Calculations on a Ga dangling bond (backed by two As and one O) with added H near the interface of Al2O3 on cation-terminated In0.5Ga0.5As(001) (0.4 Å into the In0.5Ga0.5As from interface 1, the upper cation-terminated (001) face of In0.5Ga0.5As against Al2O3) with HISS (remark: one site in one model; shallow levels aren't counted; a lower structure may be missing) yield a stable charge across the gap of In0.5Ga0.5As of 0.00 e.
With r²SCAN+rVV10, we obtain for the reaction S(g) → S(surface) on S/Ni(100) with 1.0 S atoms nm⁻² adsorbed on the originally clean surface (0.96 nm² cell) (remark: this method missed its lab check) a mean reaction energy (from zero up to this coverage) of -6.19 eV.
Calculations on interstitial H in amorphous In-Zn oxide (In:Zn = 1:1) (162-atom sample no. 5, Fermi level at the conduction band minimum, against ½H2) with HSE06 (remark: a learned potential made the glass; not checked against measurements) yield a formation energy at the most stable site (charge +1) of -1.51 eV and a formation energy at the most stable site (charge -1, counting only the hydride at -1) of 0.71 eV.
With r²SCAN+rVV10, we obtain for the reaction SiH2* → Si* + H2(g) (elimination from an adsorbed fragment; the group's H leaves with one of its own H atoms) bridging neighbouring atoms of two dimers in one row (Ge and Ge) on otherwise H-covered Ge(001)-2×1 (2.56 nm² cell) (remark: not checked against measurements) a reaction energy (to the separated products) of 1.26 eV, a reaction energy (to the adsorbed products, before desorption) of 1.25 eV and a desorption energy of the gaseous product of 0.01 eV.
With LAK on r²SCAN geometries, we obtain for an O atom (bonded to 1 In, 1 Ga and 1 Zn at 1.86 to 2.13 Å) in low-density amorphous structure of InGaZnO₄ at 5.24 grams per cubic centimetre (defect-free, quenched sample 8) (remark: such values missed their lab check; a learned potential made the glass) a quadrupole coupling C_Q of ¹⁷O of 2.95 MHz.
Calculations on hexagonal Pt₉Cu₃B₅ in P6̄2m (r2SCAN structure) with r2SCAN yield a ballistic conductance per area (across the (0001) plane) of 0.496 ×10¹⁵ S/m², a ballistic conductance per area (across the (10-10) plane) of 0.168 ×10¹⁵ S/m², a ballistic conductance per area (across the (11-20) plane) of 0.164 ×10¹⁵ S/m² and a ballistic conductance per area (across the (10-11) plane) of 0.466 ×10¹⁵ S/m².
Calculations on an ordered monolayer of the phosphonic acid C10H6F17O3P (R-PO(OH)2 → RPO3H* + ½ H2, R = 1H,1H,2H,2H-perfluorodecyl) on clean Cu(111) single-crystal surface (3.04 molecules per nm², 1 per cell) with rev-vdW-DF2 (remark: this kind of calculation missed its lab check; such changes were mostly too negative) yield a change in work function on coating of 0.15 eV.
Calculations on the reaction Si3H8(g) + H* → Si2H5* + SiH4(g) (exchange with a surface group; the molecule's Si atom gives one of its own H atoms to the leaving group, and takes the surface's) at a surface Si atom that is rebonded to a step on H/Si(001)-(2×1) with rebonded SB-type steps (4.73 nm² cell) with r²SCAN+rVV10 (remark: not checked against measurements) yield an activation barrier (from the adsorbed state) of 1.81 eV, a transition-state energy (relative to the separated reactants) of 1.38 eV, a reverse barrier (from the adsorbed products) of 2.02 eV and an overall barrier (largest rise from any state to a later one, desorption included) of 1.81 eV.
With ωB97M-V//ωB97X-D3(BJ), we obtain for PO(g) + e⁻ → P⁻(g) + O(g) (remark: not checked against measurements) a thermochemical threshold energy at 0 K of 5.45 eV.
Calculations on the gas-phase reaction MoO2Br2 + NH3 → MoO2Br(NH2) + HBr with ωB97M(2)//PBE0-D3(BJ) (remark: not checked against measurements; the barrier from the reactants' complex may be much higher) yield an activation enthalpy at 298 K (one step, from separated reactants) of 82.0 kJ/mol.
Calculations on Ir(CH₂CHCH₂)(CO)₃_ads on iridium (211) with RPBE//rev-vdW-DF2 (remark: the same calculation in rev-vdW-DF2 missed its lab check; some starts fell apart, so it may be short-lived) yield an adsorption energy (negative if bound) of -1.72 eV and a formation energy (against Ir(s), CH4(g), H2O(g) and H2(g)) of 8.20 eV.
With ωB97M-V//r²SCAN+rVV10, we obtain for the reaction O-H* + HfCp(NMe2)3 → O-Hf(C5H5)(NMe2)2* + HNMe2 (HfCp(NMe2)3 = (cyclopentadienyl)tris(dimethylamido)hafnium) at a full inhibitor layer of 3-hexyne (bound by hexyne + H* → C6H11*; 2.5 per nm²), less one molecule per cell, on amorphous HfO2 with 6.7 OH per nm² (1.19 nm² cell) (remark: not checked against measurements; includes a rearrangement of the surface; one patch of a glass that a learned potential made) a reaction energy (from the separated reactants to the separated products) of -1.71 eV.
With HISS, we obtain for In-site Li (Li(In)) in zincblende indium phosphide in F4̄3m (net spin 0 μB at charge 0 and 1 μB at charge -1) (remark: from an extrapolated curve; such values missed their lab check) a relaxation energy (charge 0, from the geometry of charge -1) of 1.32 eV.
With HSE06-D3(BJ)//r²SCAN+rVV10, we obtain for the ligand transfer F* + CCl4 → Cl* + CFCl3, which hands Cl to a top Ga atom (originally bonded to 3 F and 2 O) on fluorinated β-Ga₂O₃ (010) surface with an F coverage of 11.6 nm⁻² (1.37 nm² cell) (remark: not checked against measurements; the ligand ends on another atom; the surface is metastable, as it has a lower form) a reaction energy (from the separated reactants to the separated products) of -0.63 eV.
Calculations on the reaction Ru(EtCp)(dmpd) → Ru(dmpd)* + EtCp* (Ru(EtCp)(dmpd) = (2,4-dimethylpentadienyl)(ethylcyclopentadienyl)ruthenium) on pristine (100) surface of TiN (1.16 nm² cell) with RPBE//r²SCAN+rVV10 (remark: r2SCAN+rVV10 missed its lab check on barriers; a higher saddle may lie on the way; a lower path may exist; crowded by its periodic images; its electronic state is in doubt) yield an activation barrier (from the adsorbed state) of 2.39 eV.
Calculations on Pca21-phase HfO₂ doped with 6.25% Al and 3.12% Si (cation-site basis) and containing 1.56% compensating O vacancies (O-site basis) (stress-free, one quasi-random Hf29Al2SiO63 cell, uniform polarization reversal with the polar and spacer layers swapping roles) with r²SCAN+rVV10 (remark: not checked against measurements) yield an energy of the reversed state relative to the start, with the dopants left in place of 20.4 meV per formula unit and a spontaneous polarization (half the charge switched along c) of 36.5 μC/cm².